At the LDA level, a parallel bilayer of MoSi2N4 in AbBcBbA BcCaCcB stacking (sites lettered from the bottom, anions in capitals, in an applied vertical field D/ε0, positive upward, atoms held fixed, steps are vacuum above minus below, without the applied field's own drop) (remark: not checked against measurements) shows an electrostatic potential step at -2 V/nm of -2964.1 mV, an electrostatic potential step at -1 V/nm of -1414.1 mV, an electrostatic potential step at -0.4 V/nm of -484.2 mV, an electrostatic potential step at 0 V/nm of 135.8 mV, an electrostatic potential step at 0.4 V/nm of 755.8 mV and an electrostatic potential step at 1 V/nm of 1686.0 mV.
At the rev-vdW-DF2 level, a layer of adsorbed N(CH$_{3}$)$_{3}$ on aluminum-terminated Al$_{3}$Ti (110) (periodic surface cell of 1.4 square nanometres) shows a work function (0.7 per nm²) of 3.49 eV, a mean Bader charge per adsorbate (0.7 per nm²) of -0.11 e, a work function (1.4 per nm²) of 2.90 eV, a mean Bader charge per adsorbate (1.4 per nm²) of -0.13 e, a work function (2.1 per nm²) of 2.47 eV and a mean Bader charge per adsorbate (2.1 per nm²) of -0.14 e.
At the HSE06 level, Zr on Si's site next to a vacancy of O in α-quartz SiO2 (P3221) (charge -1, spin 1/2, about C1 symmetry, nucleus: O with 2 Si at 1.60 to 1.62 Å, 3.63 Å from the atom with the most spin) shows an isotropic ¹⁷O hyperfine coupling a of -6.46 MHz, an axial ¹⁷O hyperfine coupling b (A∥ = a + 2b) of -0.75 MHz, a quadrupole coupling eQVzz/h of ¹⁷O of -5.38 MHz, a field-gradient asymmetry η of 0.14, a net spin on the atom (in its Voronoi cell) of 0.023 electrons and a net s spin on the atom (in its PAW sphere) of 0.001 electrons.
At the LDA level, B-doped zinc-blende Ga$_{0.75}$Sc$_{0.25}$N (16.7% of cations replaced) (zero external stress, random alloy modelled by one Ga$_{28}$Sc$_{12}$B$_{8}$N$_{48}$ SQS) (remark: the same calculation in HSE06 missed its lab check) shows a computed band gap (counting any defect levels) of 1.6 eV.
At the RPBE on rescaled rev-vdW-DF2 geometries level, O in place of one Si atom in the top plane of the Si-terminated Mo3Si(110) surface (O relaxes off the site) (remark: the same calculation in rev-vdW-DF2 missed its lab check on pure metals) shows a substitution energy (O taken from gaseous H2O minus H2, Si returned to solid Si) of 1.79 eV and a segregation energy (from the like site 3.2 Å deep, negative if this site is favored) of -2.53 eV.
According to HSE06, In-doped wurtzite Al$_{0.67}$Sc$_{0.33}$N with In on 16.7% of cation sites (zero stress, single Al$_{24}$Sc$_{16}$In$_{8}$N$_{48}$ SQS, monodomain state) (remark: not checked against measurements) has an elastic constant C11 of 288 GPa, an elastic constant C12 of 141 GPa, an elastic constant C13 of 126 GPa, an elastic constant C33 of 209 GPa and an elastic constant C44 of 90 GPa.
According to r2SCAN+rVV10, a C atom (bonded to 2 H and 2 C; 1.5 Å above the adsorbate-free surface's top heavy atom) of intact adsorbed butanal on Ru(0001)-(2×2) with 0.25 ML of O in hcp sites (θ = 0.99 nm⁻²) has a shortest bond length C-H of 1.09 Å, a longest bond length C-H of 1.14 Å and a bond length C-C of 1.52 Å.
According to r2SCAN+rVV10, a Re substitutional on W (Re$_{W}$) in 2H-WSe$_{2}$ (remark: the spin is unsure) has a unpaired electrons (charge +1) of 0.0, a unpaired electrons (charge 0) of 1, a unpaired electrons (charge -1) of 0.0 and a local moment on the Re atom (charge 0, in its PAW sphere) of 0.52 μB.
According to r2SCAN, an O atom (bonded to 3 In and 1 Zn; 3.23 Å from the defect) at an O vacancy holding one H (charge -1; as H on metal; the missing O was bonded to 1 In and 2 Ga; nearest metals Ga at 1.8 Å, In at 2.1 Å, Ga at 2.7 Å, In at 3.2 Å and Zn at 3.3 Å) in non-crystalline In–Ga–Zn oxide with [In]:[Ga]:[Zn] = 2:1:1 (remark: not checked against measurements; a learned potential made the glass; it may ionize in a larger cell; metals trap two of the electrons, and in HSE06 such forms are almost never as stable as charge +1; includes a lasting rearrangement of the glass; without the cell's charged background, about 0.2 eV higher per unit of positive charge; with the core hole its sign may differ) has an initial-state O 1s binding-energy shift (relative to its element's mean in the defect-free film) of 0.30 eV and an initial-state O 1s binding-energy shift (relative to the same atom without the defect) of 0.15 eV.
At the DD-r2SCAN + one-dimensional multiphonon theory with HSE06 coupling level, a Cd substitutional on Si (Cd$_{Si}$) in 4H-SiC (hexagonal Si site, spin moment 1 μB in charge state -1 and 0 μB in charge state -2) (remark: from an extrapolated curve; other routes probably dominate; such values missed their lab check badly, and real capture can be far faster) shows a direct multiphonon capture cross-section at 300 K (hole capture at charge -2) of 1.3e-19 cm².
According to r2SCAN+rVV10, a wurtzite AlN (11$\bar{2}$0) slab model (space group P63mc, 10 cation layers, no substrate) (after adsorption of 3 H$_{2}$O per 27 Å² on each of the two surfaces) (remark: not checked against measurements; sensitive to the arrangement of H; the k-mesh can miss a band edge) has an electron affinity (from the bulk band edge, mean of both faces) of 1.29 eV.
According to HSE06 ΔSCF on r2SCAN geometries, an interstitial Li atom (Li$_{i}$) in β-Ga$_{2}$O$_{3}$ (C2/m) (charge +1, atom: Li with 4 O at 1.75 to 2.24 Å and 4 Ga at 2.30 to 2.61 Å, part of the defect) (remark: such values missed their lab check, which had only other elements) has a core-level Li 1s binding-energy shift (relative to Li on Ga's site at charge -2) of 2.19 eV.